First-principles data

At the r²SCAN on HSE06 geometries level, a phosphorus dopant on a silicon site (PSi) in beta-trisilicon tetranitride (P63/m) (charge -2, spin 1/2, about C1 symmetry, nucleus: N with 2 Si at 1.73 Å and 1 P at 1.76 Å, 1.76 Å from the atom with the most spin) (remark: this charge is never the stable one; in a test radical the isotropic part was over 25% off the all-electron value) shows an a_iso(¹⁴N) of 3.62 MHz and a ¹⁴N dipolar HFCC A_dip (A∥ = A_iso + 2A_dip) of 2.76 MHz.

According to r²SCAN on HSE06 geometries, the nitrogen-boron pair (N_i–B_Ga) in gallium mononitride (charge +1, spin 1, about Cs symmetry, nucleus: N with 4 Ga at 1.89 to 1.94 Å, 2.77 Å from the atom with the most spin) (remark: in a test radical the isotropic part was over 25% off the all-electron value) has an a_iso(¹⁴N) of 5.20 MHz and a ¹⁴N dipolar HFCC A_dip (A∥ = A_iso + 2A_dip) of 1.29 MHz.

At the r²SCAN on HSE06 geometries level, a silicon dopant on an aluminum site (SiAl) in aluminium nitride (charge 0, spin 1/2, about Cs symmetry, nucleus: N with 4 Al at 1.87 to 1.88 Å, 3.52 Å from the atom with the most spin) (remark: this charge is never the stable one; in a test radical the isotropic part was over 25% off the all-electron value) shows an a_iso(¹⁴N) of 26.5 MHz and a ¹⁴N dipolar HFCC A_dip (A∥ = A_iso + 2A_dip) of 1.30 MHz.